Computed values

1. manganese thiochromite [P1̄], neutral Mnᵢ center, supercell of 28 atoms: r2SCAN (remark: doubtful: the moment doesn't fit the electron count, so bands are partly filled on this k-mesh) net magnetic moment of the simulation cell (spin only) 3.329 μ_B, largest on-site spin moment 4.100 μ_B
2. Hf₃GeO₈ [I4̄2m], Sc_Hf center (8-fold site), sublattice concentration 1/12: HSE06 (remark: doubtful) net magnetic moment of the simulation cell (spin only) 0.500 μ_B, largest on-site spin moment 0.062 μ_B
3. HfTi₂VO₈ [Cm], S_O center (site 2 of 8), sublattice concentration 1/32: PBEsol net magnetic moment of the simulation cell (spin only) 4 μ_B, largest on-site spin moment 0.753 μ_B
4. indium nitride [F4̄3m], W_In center, sublattice concentration 1/27: r2SCAN (remark: doubtful) net magnetic moment of the simulation cell (spin only) 0.314 μ_B, largest on-site spin moment 0.083 μ_B
5. 2H-molybdenum disulfide, Cu_Mo center, doped with 12.5% copper: r2SCAN+D3(BJ) (remark: doubtful) net magnetic moment of the simulation cell (spin only) 0.250 μ_B, largest on-site spin moment 0.062 μ_B
6. PdAg₂F₅ [P1̄], neutral Vac_F center (site 3 of 3), supercell of 32 atoms: mBEEF net magnetic moment of the simulation cell (spin only) 1 μ_B, largest on-site spin moment 0.643 μ_B
7. Ga₃AlSiO₈ [Cm], N_O center (site 6 of 8), sublattice concentration 1/16: TM net magnetic moment of the simulation cell (spin only) 1 μ_B, largest on-site spin moment 0.515 μ_B
8. 2H-WTe2 [P63/mmc], Ti substituting for W, 12.5% Ti: r2SCAN+rVV10 (remark: doubtful: the moment doesn't fit the electron count, so bands are partly filled on this k-mesh) net magnetic moment of the simulation cell (spin only) 1.443 μ_B, largest on-site spin moment 0.283 μ_B
9. In₅Ga₂AlN₈ [P3m1], neutral Vac_N center (site 7 of 8), supercell of 48 atoms: BEEF-vdW (remark: doubtful) net magnetic moment of the simulation cell (spin only) 0.192 μ_B, largest on-site spin moment 0.015 μ_B
10. Mo₃VS₆Se₂ [P6̄m2], neutral Mo_S center (site 2 of 3), supercell of 36 atoms: TM (remark: doubtful: the moment doesn't fit the electron count, so bands are partly filled on this k-mesh) net magnetic moment of the simulation cell (spin only) 4.731 μ_B, largest on-site spin moment 1.692 μ_B
11. NpSbTe [P4/nmm], neutral Te_Sb center, supercell of 24 atoms: HSE06 net magnetic moment of the simulation cell (spin only) 31.7 μ_B, largest on-site spin moment 3.791 μ_B
12. LiBC₂O₄F₂ [Cmcm], N_O center (site 1 of 2), sublattice concentration 1/16: PBEsol net magnetic moment of the simulation cell (spin only) 1 μ_B, largest on-site spin moment 0.417 μ_B